B2GP-PLYP-D3(BJ)//ωB97X-D3(BJ) gives the gas-phase dissociative electron attachment e⁻ + TiOBr2 → TiBr2⁻ + O (remark: not checked against measurements; a ground state's spin is unsure) an Eth (thermochemical, 0 K) of 5.49 eV.
B2GP-PLYP-D3(BJ)//ωB97X-D3(BJ) predicts that the gas-phase dissociative ionization e⁻ + Co(SiCl3)(CO)4 → Co(SiCl3)(CO)3⁺ + CO + 2 e⁻ (remark: not checked against measurements; the double hybrid and the other functionals disagree; spin-contaminated) has an Eth (thermochemical, 0 K) of 11.11 eV.
PBE0-D3(BJ)//ωB97X-D3(BJ) predicts that the gas-phase ion-pair formation e⁻ + ZrCl2(OMe) → ZrCl2⁻ + OCH3⁺ (rearranged) + e⁻ (remark: not checked against measurements) has an Eth (thermochemical, 0 K) of 11.17 eV.
PBE0-D3(BJ)//ωB97X-D3(BJ) predicts that the gas-phase dissociative ionization e⁻ + Cu(NEtMe) → Cu⁺ + NEtMe + 2 e⁻ (remark: not checked against measurements) has an Eth (thermochemical, 0 K) of 9.73 eV.
B2GP-PLYP-D3(BJ)//ωB97X-D3(BJ) predicts that the gas-phase dissociative ionization e⁻ + BH(OtBu) → B(OtBu)⁺ (as loosely held pieces) + H + 2 e⁻ (remark: not checked against measurements) has an Eth (thermochemical, 0 K) of 10.35 eV.
CCSD(T)//ωB97X-D3(BJ) predicts that dissociative electron capture by gaseous XeF2 to give XeF + F⁻ (remark: not checked against measurements) has an Eth (thermochemical, 0 K) of -0.82 eV.
PBE0-D3(BJ)//ωB97X-D3(BJ) gives the gas-phase dissociative electron attachment e⁻ + InBr3(SMe2) → InBr2(SMe2)⁻ + Br (remark: not checked against measurements) an Eth (thermochemical, 0 K) of 0.61 eV.
ωB97M-V//ωB97X-D3(BJ) gives the gas-phase ion-pair formation e⁻ + CuCp(OH) → Cu(OH)⁻ + Cp⁺ + e⁻ (remark: not checked against measurements; the double hybrid and the other functionals disagree) an Eth (thermochemical, 0 K) of 9.48 eV.
PBE0-D3(BJ)//ωB97X-D3(BJ) predicts that dissociative electron attachment to gas-phase VO(NH2) yielding V(NH2)⁻ + O (remark: not checked against measurements) has an Eth (thermochemical, 0 K) of 5.53 eV.
r2SCAN-D4//ωB97X-D3(BJ) predicts that the gas-phase ion-pair formation e⁻ + GaMe2(OiPr) → GaMe2⁺ + OiPr⁻ + e⁻ (remark: not checked against measurements) has an Eth (thermochemical, 0 K) of 8.27 eV.
PBE0-D3(BJ)//ωB97X-D3(BJ) predicts that the gas-phase ion-pair formation e⁻ + Fe(CO)4(SMe2) → Fe(CO)3(SMe2)⁻ + CO⁺ + e⁻ (remark: not checked against measurements; the double hybrid and the other functionals disagree) has an Eth (thermochemical, 0 K) of 14.08 eV.
CCSD(T)//ωB97X-D3(BJ) predicts that dissociative electron capture by gaseous IrF3(NH2) to give IrF2(NH2) + F⁻ (remark: not checked against measurements) has an Eth (thermochemical, 0 K) of 0.13 eV.
r2SCAN-D4//ωB97X-D3(BJ) predicts that dissociative electron capture by gaseous HfCl3(OAc) to give HfCl2(OAc) + Cl⁻ (remark: not checked against measurements) has an Eth (thermochemical, 0 K) of 1.65 eV.
r2SCAN-D4//ωB97X-D3(BJ) gives the gas-phase dissociative ionization e⁻ + Se(OEt)2 → Se(OEt) + OEt⁺ (rearranged) + 2 e⁻ (remark: not checked against measurements) an Eth (thermochemical, 0 K) of 8.66 eV.
PBE0-D3(BJ)//ωB97X-D3(BJ) predicts that the gas-phase dissociative ionization e⁻ + Ru(EtCp)Et(CO)2 → RuEt(CO)2⁺ + EtCp + 2 e⁻ (remark: not checked against measurements) has an Eth (thermochemical, 0 K) of 10.68 eV.
PBE0-D3(BJ)//ωB97X-D3(BJ) predicts that the gas-phase dissociative electron attachment e⁻ + TiCpH3 → TiH3⁻ + Cp (remark: not checked against measurements) has an Eth (thermochemical, 0 K) of 2.69 eV.
ωB97M-V//ωB97X-D3(BJ) gives the gas-phase dissociative ionization e⁻ + InCl2(StBu) → InCl2 + StBu⁺ (rearranged) + 2 e⁻ (remark: not checked against measurements) an Eth (thermochemical, 0 K) of 9.24 eV.
r2SCAN-D4//ωB97X-D3(BJ) gives the gas-phase dissociative electron attachment e⁻ + SnH2Br → SnHBr⁻ + H (remark: not checked against measurements) an Eth (thermochemical, 0 K) of 0.10 eV.
CCSD(T)//ωB97X-D3(BJ) gives dissociative electron capture by gaseous SeOCl to give SeO + Cl⁻ (remark: not checked against measurements) an Eth (thermochemical, 0 K) of -1.29 eV.
B2GP-PLYP-D3(BJ)//ωB97X-D3(BJ) gives the gas-phase dissociative ionization e⁻ + SiCl(NHMe) → Si(NHMe)⁺ + Cl + 2 e⁻ (remark: not checked against measurements) an Eth (thermochemical, 0 K) of 11.04 eV.
CCSD(T)//ωB97X-D3(BJ) gives the reaction FeBr(CO)2(g) + e⁻ → FeBr(CO)⁻(g) + CO(g) (remark: not checked against measurements; a ground state's spin is unsure) an Eth (thermochemical, 0 K) of -0.97 eV.
PBE0-D3(BJ)//ωB97X-D3(BJ) predicts that the electron-impact fragmentation of WCl3Br gas into the cation WCl3⁺ and the atomic anion Br⁻ (remark: not checked against measurements; a ground state's spin is unsure) has an Eth (thermochemical, 0 K) of 8.21 eV.
ωB97M-V//ωB97X-D3(BJ) gives the gas-phase ion-pair formation e⁻ + WCl5(OMe2) → WCl4(OMe2)⁺ + Cl⁻ + e⁻ (remark: not checked against measurements) an Eth (thermochemical, 0 K) of 6.63 eV.
B2GP-PLYP-D3(BJ)//ωB97X-D3(BJ) predicts that the gas-phase ion-pair formation e⁻ + Ru(CO)3(thf) → Ru(CO)3⁻ + THF⁺ + e⁻ (thf: tetrahydrofuran) (remark: not checked against measurements) has an Eth (thermochemical, 0 K) of 8.78 eV.